CeCoSi<sub>2</sub> [Cmcm] / r2SCAN / G 72.5 GPa / Young's modulus of elasticity 184 GPa
LaLuIrO<sub>6</sub> [P312] / r2SCAN / ΔE<sub>f</sub> -2.43 eV atom⁻¹
half-Heusler ZrPtSn / QSGW / computed band gap E<sub>g</sub> 1.19 eV
TiMoCrB<sub>6</sub> [R3m], without spin polarization / r2SCAN / ΔE<sub>f</sub> -0.61 eV atom⁻¹
Na<sub>3</sub>FeOCl<sub>4</sub> [P2<sub>1</sub>/m] / r2SCAN+U / ΔE<sub>f</sub> -1.80 eV atom⁻¹
Li<sub>7</sub>P<sub>5</sub> [Cm] / LAK / ΔE<sub>f</sub> -0.61 eV atom⁻¹
ReO3-type aluminium trifluoride / r2SCAN / theoretical density 3.00 g/cc / energy relative to the most stable decomposition products 10 meV atom⁻¹ / cohesive energy per atom 5.42 eV atom⁻¹; vs experimental value: AlF3 (R-3c): cohesive energy 2067.5 kJ/mol (298 K, standard enthalpy of atomisation); AlF3 (trigonal, R-3c): density 3.1 g/cm³
Sr<sub>3</sub>NiScO<sub>6</sub> [C2/c] / r2SCAN+U / atomic volume 13.2 Å^3/atom
Pd<sub>2</sub>ZnP [Pmn2<sub>1</sub>] / r2SCAN / ΔE<sub>f</sub> -0.42 eV atom⁻¹
SrCrF<sub>4</sub> [I4/mcm] / PBE+U / clamped-ion dielectric permittivity ε(∞) 2.38 / frequency of the lowest Γ-point optical mode 89 1/cm / highest optical phonon frequency for q → 0 including the nonanalytic term 532 1/cm
Mg<sub>2</sub>BN<sub>2</sub>Br [C2/m] / r2SCAN / theoretical density 2.67 g/cc / energy relative to the most stable decomposition products 70 meV atom⁻¹ / cohesive energy per atom 4.62 eV atom⁻¹; vs experimental value: Mg2BN2Br (monoclinic): density 3.004 g/cm³ (powder, X-ray density)
ZrH [P-43n], no spin / r2SCAN / theoretical density 6.15 g/cc / cohesive energy per atom 4.43 eV atom⁻¹ / electronic density of states at the Fermi level N(E<sub>F</sub>) 0.33 per eV per atom
nickelous chloride [R-3m] / HSE06 / maximum on-site magnetic moment 1.68 μ_B / net magnetization 0.00 T; vs experimental value: ordered moment 2.11 μB (CdCl2 type, for Ni)
TlAgW<sub>2</sub>O<sub>8</sub> [P-1] / HSE06 / computed band gap E<sub>g</sub> 1.09 eV
(As<sub>4</sub>S<sub>4</sub>)<sub>2</sub>(SCl<sub>2</sub>) [P1] / r2SCAN+rVV10 / atomic volume 26.6 Å^3/atom
SrSiP<sub>2</sub> [I-42d] / r2SCAN+rVV10 / ΔE<sub>f</sub> -0.84 eV atom⁻¹